MgScCo2Ni2 in Imm2; r²SCAN; electronic DOS in a window of about ±0.4 eV centered on the Fermi energy: 0.703 states/eV per atom; spin polarisation near the Fermi level: -41.65 %; Γ-point frequency of the computational cell's topmost phonon branch: 334.6 cm^-1; highest spin magnetic moment among all atomic sites: 1.668 Bohr magnetons; E_mix (ref. MgScNi4 and MgScCo4, both F-43m): 23.00 meV/atom
MgCr2O5 in Cmcm; HSE06; electronic DOS in a window of about ±0.4 eV centered on the Fermi energy: 0.121 states/eV per atom; spin polarisation near the Fermi level: 100 %; highest spin magnetic moment among all atomic sites: 1.792 Bohr magnetons